ScMg₂In₃ (P-1) by r²SCAN -> V/N 22.8 Å³/atom
Sb₂(PO₄)₃ (R-3) by r²SCAN -> volume magnetization μ_0M 0.051 T